Calculated properties

HSE06 on r2SCAN geometries gives a Ga atom (bonded to 5 O; to 4 O without the defect; 3.14 Å from the defect) at an O vacancy (charge +2; the missing O was bonded to 2 In and 2 Zn; nearest metals Zn at 2.0 Å, In at 2.2 Å, In at 2.5 Å, Zn at 2.6 Å and Ga at 3.1 Å) in amorphous InGaZnO4 (remark: such values missed their lab check; a learned potential made the glass; includes a lasting rearrangement of the glass) a gallium-71 quadrupolar coupling C_Q of 14.1 MHz.